{"formula": "4H-SiC", "sg": "P63mc", "case": "Al on Si's site next to Be on Si's site, 4H polytype, charge 0, spin 1/2, on the hexagonal site of Si and the quasi-cubic site of Si, about Cs symmetry, nucleus: C with 1 Be at 1.74 Å, 2 Si at 1.85 Å and 1 Al at 2.08 Å, 3.05 Å from the atom with the most spin", "xc": "DD-PBE0 on HSE06 geometries", "remark": "the ground state is unsure; may be spin-contaminated", "spin-up minus spin-down electron count in the atom's Voronoi cell [electrons]": -0.052}
{"formula": "monoclinic HfO2", "sg": "P21/c", "case": "Si on Hf's site next to Sn on Hf's site, charge -1, spin 1/2, about C1 symmetry, nucleus: Si with 4 O at 1.65 to 1.72 Å, part of the defect, 3.92 Å from the atom with the most spin", "xc": "hybrid DFT (HSE06)", "remark": "this charge is never the stable one", "spin-up minus spin-down electron count in the atom's Voronoi cell [electrons]": 0.008, "net s-electron spin within the atom's projector augmented-wave sphere [electrons]": 0.002, "p contribution to the site's PAW-sphere spin magnetisation [electrons]": 0.003, "atomic d spin population ρd (PAW sphere) [electrons]": 0.001}
{"formula": "diamond cubic Si", "case": "S_{Si}, charge +1, spin 1/2, about Td symmetry, nucleus: Si with 4 Si at 2.36 Å, 6.59 Å from the atom with the most spin, mean of 12 alike", "xc": "PBEsol on HSE06 geometries", "spin-up minus spin-down electron count in the atom's Voronoi cell [electrons]": 0.001}
{"formula": "monoclinic ZrO₂", "case": "(Nb_{Zr}–Si_{Zr}) defect complex, charge -1, spin 1, about C1 symmetry, nucleus: Zr with 7 O at 2.07 to 2.26 Å, 3.45 Å from the atom with the most spin", "xc": "DD-PBE0 on HSE06 geometries", "spin-up minus spin-down electron count in the atom's Voronoi cell [electrons]": 0.007}
{"formula": "Hf1 O4 Zr1", "sg": "Pc, No. 7", "case": "(Sc_{Hf}–Hᵢ) defect complex, polar orthorhombic phase, Hf and Zr in alternate (001) planes, charge -1, spin 1/2, about C1 symmetry, nucleus: Sc with 7 O at 2.10 to 2.32 Å and 1 H at 2.36 Å, part of the defect, 3.77 Å from the atom with the most spin", "xc": "r²SCAN on HSE06 geometries", "remark": "this charge is never the stable one", "spin-up minus spin-down electron count in the atom's Voronoi cell [electrons]": 0.005}